Computed values

Task: estimate the DFT (r2SCAN) result for CsRbBr6 (space group I422).
Answer: calculated Kane parameter Ep for the transition across the lowest direct bandgap 3.07 eV